We ran transition-state theory on rev-vdW-DF2//r²SCAN+rVV10 on the reaction RuCp2 → C10H9Ru* + H* (by C-H scission, on the surface's metal atoms; RuCp2 = bis(cyclopentadienyl)ruthenium) at a full inhibitor layer of 3-hexyne (bound by hexyne → C6H9* + ½ H2; 2.8 per nm²), less one molecule per cell, on clean TiN(100) (1.78 nm² supercell, gas pressure 10 Pa) (remark: not checked against measurements; with estimated vibrations) and found that its Arrhenius Ea of the reaction from the adsorbed state at 250 °C is 1.61 eV, its common logarithm of the forward reaction rate coefficient (per second, from the adsorbed state) at 250 °C is -2.8, its lg(k_rev/s⁻¹), T = 250 °C is 6.7 and its log10 of the reaction probability at 250 °C is -12.7.

We ran transition-state theory on r²SCAN+rVV10 on the reaction O-H* + HfCl4 → O-HfCl3* + HCl at a full inhibitor layer of pivalic acid (bound by tBuCOOH + OH* → C5H9O2* + H2O; 2.8 per nm²) on amorphous SiO2 with 4.1 OH per nm² (1.45 nm² cell, gas at 10 Pa) (remark: not checked against measurements; one patch of a glass that a learned potential made; the slab has a lower form; with estimated vibrations) and found that its Arrhenius Ea of the reaction from the adsorbed state at 250 °C is 0.63 eV, its log₁₀ of the Arrhenius prefactor for the surface reaction starting from the adsorbed state, in s⁻¹, at 250 °C is 13.1, its common logarithm of the forward reaction rate coefficient (per second, from the adsorbed state) at 250 °C is 7.0, its lg(k_rev/s⁻¹), T = 250 °C is 11.4 and its log10 of the reaction probability at 250 °C is -0.4.

When the reaction Cl* + aniline → NHPh* + HCl on β-Si3N4(0001) surface with 6.0 Cl atoms and 6.0 NH groups per nm² (1.50 nm² supercell, gas pressure 10 Pa) is calculated with transition-state theory on optB88-vdW//r²SCAN+rVV10 (remark: r2SCAN+rVV10 missed its lab check on sticking probabilities), the Arrhenius Ea of the reaction from the adsorbed state at 250 °C is 1.70 eV, the common logarithm of the forward reaction rate coefficient (per second, from the adsorbed state) at 250 °C is -5.8, the lg(k_rev/s⁻¹), T = 250 °C is -2.1 and the log10 of the reaction probability at 250 °C is -18.4.

We ran transition-state theory on rev-vdW-DF2//r²SCAN+rVV10 on the reaction Ru(tmm)(CO)3 → Ru(CO)3* + tmm* (Ru(tmm)(CO)3 = tricarbonyl(trimethylenemethane)ruthenium) at a full inhibitor layer of benzenethiol (bound by PhSH → C6H5S* + ½ H2; 5.4 per nm²), less one molecule per cell, on bare Cu(111) (1.48 nm² cell, gas at 10 Pa) (remark: not checked against measurements; a lower path may exist; from a constrained structure, not a true saddle; includes a rearrangement of the surface; the inhibitors move aside, over an unknown barrier; the top may be a constrained point on the way into the layer; with estimated vibrations) and found that its Arrhenius Ea of the reaction from the adsorbed state at 250 °C is 4.32 eV, its common logarithm of the forward reaction rate coefficient (per second, from the adsorbed state) at 250 °C is -28.6 and its log10 of the reaction probability at 250 °C is -43.8.

When the reaction Cl* + SiHCl3 → H* + SiCl4 on Si(100)-(2×1):Cl with one Cl per dimer atom (1.18 nm² supercell, gas pressure 10 Pa) is calculated with transition-state theory on rev-vdW-DF2//r²SCAN+rVV10 (remark: this method missed its lab check on sticking probabilities), the Arrhenius Ea of the reaction from the adsorbed state at 250 °C is 1.82 eV, the common logarithm of the forward reaction rate coefficient (per second, from the adsorbed state) at 250 °C is -6.1, the lg(k_rev/s⁻¹), T = 250 °C is -6.0 and the log10 of the reaction probability at 250 °C is -20.6.

We ran transition-state theory on r²SCAN+rVV10 on the reaction O-H* + Hf(NMe2)4 → O-Hf(NMe2)3* + HNMe2 (Hf(NMe2)4 = tetrakis(dimethylamido)hafnium) at a full inhibitor layer of 3-hexyne (bound by hexyne + H* → C6H11*; 2.5 per nm²), less one molecule per cell, on amorphous HfO2 with 6.7×10¹⁴ OH/cm² (1.19 nm² supercell, gas pressure 10 Pa) (remark: not checked against measurements; one patch of a glass that a learned potential made; with estimated vibrations) and found that its Arrhenius Ea of the reaction from the adsorbed state at 250 °C is 0.18 eV, its log₁₀ of the Arrhenius prefactor for the surface reaction starting from the adsorbed state, in s⁻¹, at 250 °C is 8.1, its common logarithm of the forward reaction rate coefficient (per second, from the adsorbed state) at 250 °C is 6.4, its lg(k_rev/s⁻¹), T = 250 °C is 5.2 and its log10 of the reaction probability at 250 °C is -3.9.

When the reaction O-H* + HfCl4 → O-HfCl3* + HCl at a full inhibitor layer of butanethiol (bound by BuSH + OH* → C4H9S* + H2O; 3.1 per nm²) on amorphous Ta2O5 with 4.7×10¹⁴ OH/cm² (1.27 nm² supercell, gas pressure 10 Pa) is calculated with transition-state theory on ωB97M-V//r²SCAN+rVV10 (remark: not checked against measurements; an unconfirmed saddle; one patch of a glass that a learned potential made; the slab has a lower form; with estimated vibrations), the Arrhenius Ea of the reaction from the adsorbed state at 250 °C is 1.01 eV, the common logarithm of the forward reaction rate coefficient (per second, from the adsorbed state) at 250 °C is 3.4 and the log10 of the reaction probability at 250 °C is 0.0.

When the reaction O-H* + Ru(EtCp)2 → O-Ru(EtCp)* + EtCpH (Ru(EtCp)2 = bis(ethylcyclopentadienyl)ruthenium) at a full inhibitor layer of (dimethylamino)trimethylsilane (bound by SiMe3(NMe2) + H* → SiC3H9* + C2H7N; 2.7 per nm²) on amorphous Al2O3 with 7.2×10¹⁴ OH/cm² (1.11 nm² supercell, gas pressure 10 Pa) is calculated with transition-state theory on ωB97M-V//r²SCAN+rVV10 (remark: not checked against measurements; a higher saddle may lie on the way; from a constrained structure, not a true saddle; one patch of a glass that a learned potential made; the slab has a lower form; with estimated vibrations), the Arrhenius Ea of the reaction from the adsorbed state at 250 °C is 3.53 eV, the common logarithm of the forward reaction rate coefficient (per second, from the adsorbed state) at 250 °C is -22.2 and the log10 of the reaction probability at 250 °C is -33.0.

When the reaction N-H* + Hf(NO3)4 → N-Hf(NO3)3* + HNO3 on AlN(0001) with 0.75 ML NH2 + 0.25 ML NH3 on the surface Al atoms (1.00 nm² supercell, gas pressure 10 Pa) is calculated with transition-state theory on rev-vdW-DF2//r²SCAN+rVV10 (remark: this method missed its lab check on sticking probabilities; a higher saddle may lie on the way; an upper limit; the adsorbed molecule has a nearly broken bond; the polar slab has an unscreened field), the Arrhenius Ea of the reaction from the adsorbed state at 250 °C is 1.63 eV and the common logarithm of the forward reaction rate coefficient (per second, from the adsorbed state) at 250 °C is -2.1.

We ran transition-state theory on r²SCAN+rVV10 on the reaction C7H5O* + H2 → benzaldehyde + H* at a full inhibitor layer of benzaldehyde (bound by benzaldehyde → C7H5O* + ½ H2; 2.0 per nm²) on bare Mo(110) (1.54 nm² cell, gas at 10 Pa) (remark: this method missed its lab check on layers' densities and losses; a barrierless path may exist; the saddle covers only part of the step; the saddle may be that of another motion; the top comes before the co-reactant splits) and found that its Arrhenius Ea of the reaction from the adsorbed state at 250 °C is 0.30 eV, its log₁₀ of the Arrhenius prefactor for the surface reaction starting from the adsorbed state, in s⁻¹, at 250 °C is 14.2, its common logarithm of the forward reaction rate coefficient (per second, from the adsorbed state) at 250 °C is 11.4, its lg(k_rev/s⁻¹), T = 250 °C is 4.9 and its log10 of the reaction probability at 250 °C is -25.5.

When the reaction HfCp(NMe2)3 → C11H22HfN3* + H* (by C-H scission; HfCp(NMe2)3 = (cyclopentadienyl)tris(dimethylamido)hafnium) at a full inhibitor layer of methanesulfonic acid (bound by MeSO3H → CH3SO3* + ½ H2; 5.7 per nm²) on Ru(0001) (clean surface) (1.57 nm² supercell, gas pressure 10 Pa) is calculated with transition-state theory on rev-vdW-DF2//r²SCAN+rVV10 (remark: not checked against measurements; a higher saddle may lie on the way; an inhibitor lifts off the surface, over an unknown barrier; includes a rearrangement of the surface; the inhibitors move aside, over an unknown barrier; with estimated vibrations), the Arrhenius Ea of the reaction from the adsorbed state at 250 °C is 0.96 eV, the common logarithm of the forward reaction rate coefficient (per second, from the adsorbed state) at 250 °C is -0.9 and the log10 of the reaction probability at 250 °C is -14.9.

When the reaction O-[C3H9Si]* + HfCl4 → O-HfCl3* + [C3H9Si]Cl at a full inhibitor layer of (dimethylamino)trimethylsilane (bound by SiMe3(NMe2) + H* → SiC3H9* + C2H7N; 2.5 per nm²) on amorphous Si2N2O (1.7 NH2/nm², 3.4 OH/nm², 3.4 NH/nm²) (1.18 nm² supercell, gas pressure 10 Pa) is calculated with transition-state theory on optB88-vdW//r²SCAN+rVV10 (remark: not checked against measurements; its edge-sharing tetrahedra may be unusually reactive; one patch of a glass that a learned potential made; the slab has a lower form; with estimated vibrations), the Arrhenius Ea of the reaction from the adsorbed state at 250 °C is 1.97 eV, the common logarithm of the forward reaction rate coefficient (per second, from the adsorbed state) at 250 °C is -5.9, the lg(k_rev/s⁻¹), T = 250 °C is 1.6, the log10 k_des (k_des in s⁻¹) for the gaseous product at 250 °C is 13.0 and the log10 of the reaction probability at 250 °C is -19.4.

We ran transition-state theory on HSE06-D3(BJ)//r²SCAN+rVV10 on the reaction O-H* + Ru(EtCp)(NC4H4) → O-Ru(EtCp)* + pyrrole (Ru(EtCp)(NC4H4) = (ethylcyclopentadienyl)(pyrrolyl)ruthenium) on hydroxylated monoclinic ZrO2(-111) facet bearing 4.5 bridging OH groups per square nanometer (1.33 nm² supercell, gas pressure 10 Pa) (remark: r2SCAN+rVV10 missed its lab check on sticking probabilities; a higher saddle may lie on the way; a lower path may exist) and found that its Arrhenius Ea of the reaction from the adsorbed state at 250 °C is 1.51 eV, its common logarithm of the forward reaction rate coefficient (per second, from the adsorbed state) at 250 °C is -0.5, its lg(k_rev/s⁻¹), T = 250 °C is 3.4 and its log10 of the reaction probability at 250 °C is -2.4.

We ran transition-state theory on r²SCAN+rVV10 on the reaction aniline → C6H6N* + H* (by C-H scission) on bare Ta(110) (1.23 nm² cell, gas at 10 Pa) (remark: this method missed its lab check on sticking probabilities) and found that its Arrhenius Ea of the reaction from the adsorbed state at 250 °C is 0.43 eV, its log₁₀ of the Arrhenius prefactor for the surface reaction starting from the adsorbed state, in s⁻¹, at 250 °C is 12.8, its common logarithm of the forward reaction rate coefficient (per second, from the adsorbed state) at 250 °C is 8.6, its lg(k_rev/s⁻¹), T = 250 °C is 1.4 and its log10 of the reaction probability at 250 °C is 0.0.

When the reaction aniline → NHPh* + H* (by N-H scission, with further changes of bonds) on clean C54-TiSi2(001) (1.57 nm² supercell, gas pressure 10 Pa) is calculated with transition-state theory on optB88-vdW//r²SCAN+rVV10 (remark: r2SCAN+rVV10 missed its lab check on sticking probabilities; includes a rearrangement of the surface; other bonds change too; the slab has a lower form), the Arrhenius Ea of the reaction from the adsorbed state at 250 °C is 0.83 eV and the common logarithm of the forward reaction rate coefficient (per second, from the adsorbed state) at 250 °C is 4.6.

When the reaction ZrCl4 → ZrCl3* + Cl* at a full inhibitor layer of (dimethylamino)trimethylsilane (bound by SiMe3(NMe2) → SiC5H14N* + ½ H2; 2.0 per nm²) on W(110) (clean surface) (1.48 nm² supercell, gas pressure 10 Pa) is calculated with transition-state theory on rev-vdW-DF2//r²SCAN+rVV10 (remark: not checked against measurements; a higher saddle may lie on the way; an unconfirmed saddle; the inhibitors move aside, over an unknown barrier; with estimated vibrations), the Arrhenius Ea of the reaction from the adsorbed state at 250 °C is 0.28 eV, the common logarithm of the forward reaction rate coefficient (per second, from the adsorbed state) at 250 °C is 10.4, the lg(k_rev/s⁻¹), T = 250 °C is 5.8 and the log10 of the one-way (forward) rate per site in s⁻¹ at 250 °C, with no reverse reaction is 4.2.

When the reaction GeCl4 → GeCl3* + Cl* on bare Si0.5Ge0.5(100), with buckled dimers (p(2×2)) (1.22 nm² cell, gas at 10 Pa) is calculated with transition-state theory on rev-vdW-DF2//r²SCAN+rVV10 (remark: this method missed its lab check on sticking probabilities; a lower path may exist; one random arrangement of the alloy), the Arrhenius Ea of the reaction from the adsorbed state at 250 °C is 0.17 eV, the common logarithm of the forward reaction rate coefficient (per second, from the adsorbed state) at 250 °C is 10.6, the lg(k_rev/s⁻¹), T = 250 °C is -12.7 and the log10 of the reaction probability at 250 °C is -1.9.

We ran transition-state theory on ωB97M-V//r²SCAN+rVV10 on the reaction O-H* + RuO4 → O-RuO3(OH)* on amorphous TiO2 with 4.1×10¹⁴ OH/cm² (1.46 nm² supercell, gas pressure 10 Pa) (remark: r2SCAN+rVV10 missed its lab check on sticking probabilities; one patch of a glass that a learned potential made) and found that its Arrhenius Ea of the reaction from the adsorbed state at 250 °C is 1.51 eV, its common logarithm of the forward reaction rate coefficient (per second, from the adsorbed state) at 250 °C is -3.1 and its log10 of the one-way (forward) rate per site in s⁻¹ at 250 °C, with no reverse reaction is -10.4.

We ran transition-state theory on optB88-vdW//r²SCAN+rVV10 on the reaction [C5H7O2]* + HfCl4 → Cl* + [C5H7O2]HfCl3* at a full inhibitor layer of acetylacetone (enol) (bound by Hacac + OH* → C5H7O2* + H2O; 2.8 per nm²) on wz-CoO(0001) with 5.7 bridging OH nm⁻², as a model of the native oxide on cobalt (1.40 nm² supercell, gas pressure 10 Pa) (remark: not checked against measurements; from a constrained structure, not a true saddle; this method nearly closes the oxide's gap; with estimated vibrations) and found that its Arrhenius Ea of the reaction from the adsorbed state at 250 °C is 0.73 eV, its common logarithm of the forward reaction rate coefficient (per second, from the adsorbed state) at 250 °C is 6.1 and its log10 of the reaction probability at 250 °C is 0.0.

When the reaction O-H* + RuO4 → O-RuO3(OH)* on wurtzite ZnO(0001) surface hydroxylated with 5.6 OH/nm² at bridging sites (1.08 nm² supercell, gas pressure 10 Pa) is calculated with transition-state theory on optB88-vdW//r²SCAN+rVV10 (remark: r2SCAN+rVV10 missed its lab check on sticking probabilities; a higher saddle may lie on the way; includes a rearrangement of the surface; the path was followed in a higher electronic state; the polar slab has an unscreened field), the Arrhenius Ea of the reaction from the adsorbed state at 250 °C is 0.28 eV, the common logarithm of the forward reaction rate coefficient (per second, from the adsorbed state) at 250 °C is 10.0 and the log10 of the one-way (forward) rate per site in s⁻¹ at 250 °C, with no reverse reaction is 4.2.